Computed values

compound; symmetry; case; functional; strain energy per atom [meV/atom]; stress along the uniaxial loading direction (positive for tension) [GPa]
Zn3Cd2Mg3O8; No. 156; +3% [1-100] uniaxial strain, lateral dimensions fixed; MACE-MPA-0 (machine-learned potential); 5.399; 4.272